Calculated properties

At the r2SCAN+rVV10//rev-vdW-DF2 level, N₂O on acac-precovered Ru(0001) (2.5 acac/nm²) (1.59 nm² cell, acac: acetylacetonate) (remark: the same calculation in rev-vdW-DF2 missed its lab check on clean surfaces) shows an adsorption energy (negative if bound) of -1.66 eV.

According to r2SCAN+rVV10//rev-vdW-DF2, Al(CH2CHCH2)(N(CH3)2)2 adsorbed on Al-terminated Ni2Al3(10-11) (remark: the same calculation in rev-vdW-DF2 missed its lab check) has an adsorption energy (negative if bound) of -3.71 eV and a formation energy (against Al(s), CH4(g), NH3(g) and H2(g)) of 3.86 eV.

According to RPBE//rev-vdW-DF2, Rh(CH2CHCH2)(CO)2 adsorbed on Al/Rh-terminated RhAl(110) precovered with 5.9 CH3 per nm² (1.01 nm² cell) (remark: the same calculation in rev-vdW-DF2 missed its lab check on clean surfaces) has an adsorption energy (negative if bound) of 0.21 eV and a change in adsorption energy from the clean surface (positive if weaker) of 1.68 eV.

At the optB88-vdW//rev-vdW-DF2 level, the Si₂H₆ adsorbate on the Si termination of TaSi₂(10-12) with an existing N(CH₃)₂ adlayer (3.9 N(CH₃)₂ nm⁻²) (lateral cell area: 1.53 nm²) (remark: the same calculation in rev-vdW-DF2 missed its lab check on clean surfaces; an adsorbed state may be short-lived) shows an adsorption energy (negative if bound) of -0.45 eV.

According to r2SCAN+rVV10, EtOH adsorbed on Si(100)-(2×1), with one Br on each dimer atom (0.85 intact molecules per nm²) (remark: not checked against measurements) has an adsorption energy (negative if bound) of -0.31 eV.

According to rev-vdW-DF2//r2SCAN+rVV10, hexafluorobutadiene adsorbed on bare bixbyite Y2O3(111) (coverage 0.52 per nm², intact) (remark: not checked against measurements; at best metastable, as a reacted form is lower in r2SCAN+rVV10) has an adsorption energy (negative if bound) of -2.51 eV.

According to optB88-vdW//rev-vdW-DF2, Co(CO)₃(NO) on the Si-terminated (111) surface of CoSi₂ precovered with 8.1 H/nm² (lateral cell area: 1.12 nm²) (remark: the same calculation in rev-vdW-DF2 missed its lab check on clean surfaces; the layer rearranges into a lower form than its reference) has an adsorption energy (negative if bound) of -0.55 eV and a change in adsorption energy from the clean surface (positive if weaker) of -0.03 eV.

According to rev-vdW-DF2//r2SCAN+rVV10, acetic acid adsorbed on fluorinated monoclinic ZrO2(001), with 7.5 bridging F per nm² (0.93 intact molecules per nm²) (remark: not checked against measurements) has an adsorption energy (negative if bound) of -1.39 eV.